Simulation summary

## neutral Nb atom interacting with a neutral Ru atom in vacuum, lowest electronic state found, relative to the separate atoms
scalar-relativistic CCSD(T) results
remark: not checked against measurements; less sure, as one determinant describes the pair poorly
E_int at R = 1.8 Å: -4.232 eV
E_int at R = 2 Å: -4.997 eV

## gas-phase dissociative electron attachment e⁻ + Cr(acac)2 → Cr(acac) + acac⁻, acac: acetylacetonato
ωB97M-V//ωB97X-D3(BJ) results
remark: not checked against measurements
Eth (thermochemical, 0 K): 2.67 eV

## a-SiO₂ surface at a coverage of 4.1 Si-CH₃ nm⁻², etch step (*O)2Si(CH3)2 + HF(g) + H2O(g) → (*O)2SiF(CH3) + CH4(g) + H2O(g) (HF replacing CH3, with H2O as the proton's relay), at the Si that starts bonded to O at 1.64, O at 1.65, C at 1.84 and C at 1.85 Å, whose 1.85 Å bond breaks, 1.45 nm² cell
r²SCAN+rVV10 results
remark: one patch of a glass that a learned potential made; one site of one small amorphous model
vacuum-referenced highest occupied eigenvalue of the slab prior to the step: -7.25 eV
E_LUMO (slab, before reaction, vs. vacuum): -1.11 eV
transition-state shift in the cell's outward dipole moment, referenced to the surface before the step: 0.05 e Å

## ferroelectric orthorhombic hafnium oxide, hydrogen–vacancy complex (Hᵢ–V_O), charge +1, at a 3-fold site of O, C1 symmetry, local vibrational mode: the highest of 3
DFT (r2SCAN) results
remark: the H fills the vacancy
proportion of the vibrational mode's kinetic energy localised on the hydrogen of the defect: 0.98

## a-InGaO (In:Ga = 2:1), O atom (bonded to 1 In and 2 Ga; to 1 In and 3 Ga without the defect; 3.83 Å from the defect) at interstitial H (charge -1; as H on metal; nearest metals In at 1.9 Å, Ga at 2.4 Å, In at 2.6 Å, Ga at 2.9 Å and In at 3.0 Å)
DFT (r2SCAN) results
remark: such values missed their lab check; a learned potential made the glass; usually not the lowest form at this charge
¹⁷O NMR quadrupolar coupling parameter C_Q: -2.77 MHz
ηQ: 0.86

## amorphous In-Ga-Zn oxide (In:Ga:Zn = 2:1:1), In atom (bonded to 6 O at 2.08 to 2.34 Å), defect-free, quenched sample 2
LAK on r²SCAN geometries results
remark: such values missed their lab check, which had only other elements; a learned potential made the glass
C_Q(¹¹⁵In): -166 MHz

## gas-phase DEA reaction HfFCl + e⁻ → HfCl + F⁻
CCSD(T)//ωB97X-D3(BJ) results
remark: not checked against measurements; spin-contaminated
Eth (thermochemical, 0 K): 3.45 eV

## amorphous In-Ga-Zn oxide (In:Ga:Zn = 1:3:2), H that isn't a hydroxyl's at interstitial H (charge 0; with a neutral H atom or a hole on O)
LAK on r²SCAN geometries results
remark: a learned potential made the glass; such forms are almost never the stable ones; most sites ionize in HSE06
average isotropic ¹H hyperfine coupling constant over 9 sites: 887 MHz
minimum isotropic ¹H hyperfine coupling constant over 9 sites: 232 MHz
maximum ¹H Fermi contact term among 9 sites: 1230 MHz
SD (1σ) of ¹H a_iso over 9 sites: 298 MHz

## Rh in Fm-3m, free-standing 1.21 nm thick (110) film, 9 atomic layers, with 9.8 Cl atoms/nm² adsorbed in an ordered layer on the top face, 300 K, current along [001]
PBEsol on rescaled r²SCAN geometries results
remark: not checked against measurements; functionals differ widely on its moments; the adsorbed atoms are so close that they probably repel and overlap
ballistic-limit G/W (chemical potential shift Δμ = -0.2 eV): 18.0 G₀/nm
ballistic-limit G/W (chemical potential shift Δμ = -0.1 eV): 18.6 G₀/nm
ballistic-limit G/W (chemical potential shift Δμ = +0.1 eV): 20.7 G₀/nm
ballistic-limit G/W (chemical potential shift Δμ = +0.2 eV): 21.7 G₀/nm

## gaseous SiMe2(CF3)⁻, singlet, anion of: dimethyl(trifluoromethyl)silicon
ωB97X-D3(BJ) results
vibrational zero-point energy: 2.354 eV

## formation of the CH₃CF₂⁺/F⁻ ion pair in electron collisions with free CH₃CF₃ molecules, parent molecule: 1,1,1-trifluoroethane
ωB97M-V//ωB97X-D3(BJ) results
remark: not checked against measurements
Eth (thermochemical, 0 K): 9.75 eV

## gaseous WMe3, name: trimethyltungsten
B2GP-PLYP-D3(BJ)//ωB97X-D3(BJ) results
remark: not checked against measurements; a ground state's spin is unsure
adiabatic ionisation energy: 6.86 eV

## amorphous indium gallium zinc oxide (In:Ga:Zn = 1:4:1 in atomic ratio) with interstitial oxygen, at a site where it rests at charge 0 as a peroxide ion, with O bonded to Ga at 1.90 Å, Zn at 2.00 Å, and O bonded to Ga at 2.00 Å, Ga at 2.18 Å
HSE06 (relaxed in HSE06) results
remark: a learned potential made the glass; not checked against measurements, and a related check on crystals missed; the RPA puts such levels lower in energy; one site in one model
(2-/0) charge transition level below the CBM: 1.76 eV

## an adatom of F on free-standing monolayer 2H-MoS2
hybrid DFT (HSE06) results
remark: not checked against measurements
binding energy of the free neutral atom to the sheet (positive if bound): 1.03 eV

## amorphous mixed oxide of indium, gallium and zinc in the atomic proportions 2:2:1, Ga atom (bonded to 5 O; 2.38 Å from the defect) at interstitial H (charge -1; as a hydroxyl; nearest metals Ga at 2.4 Å, Zn at 2.6 Å, Zn at 2.6 Å, In at 2.8 Å and Ga at 2.9 Å)
DFT (r2SCAN) results
remark: not checked against measurements; a learned potential made the glass; it may ionize in a larger cell; metals trap two of the electrons, and in HSE06 such forms are almost never as stable as charge +1; without the cell's charged background, about 0.2 eV higher per unit of positive charge; with the core hole its sign may differ
ΔEB(Ga 1s, initial state) with respect to the pristine-film Ga average: 0.28 eV
Ga 1s binding energy shift in the initial-state approximation, relative to the same atom without the defect: 0.12 eV

## the gas-phase reaction [In(NHtBu)3]2 → 2 In(NHtBu)3
PBE0-D3(BJ) results
remark: not checked against measurements
heat of dissociation at 298 K: 210.1 kJ/mol
molar reaction entropy Δ_rS_m at 298 K and 1 bar: 256 J/(mol K)